| formula | symmetry | system | theory | remark | result |
|---|---|---|---|---|---|
| trigonal ordered ZnS0.5Se0.5 | P3m1 | biaxial ε∥ = -4.5%, (0001) plane | Stillinger-Weber (force field) | - | strain energy per atom 48.79 meV/atom; mean in-plane stress (negative in compression) -9.900 GPa |
| monoclinic Ga6SbBi5 | Cm | uniaxial [010] strain of -3% | rev-vdW-DF2 | doubtful | density of states within about 0.4 eV of the Fermi energy 0.106 states/eV per atom |
| orthorhombic Ba2SrTi3O9 | Amm2 | uniaxial [100] strain of -1.5% | rigid-ion Morse (force field) | doubtful | cell volume per atom 13 Å3/atom |
| trigonal ordered Nb0.5Ta1.5CrC3 | P3 | - | SevenNet-0 (machine-learned potential) | - | cell volume per atom 11 Å3/atom |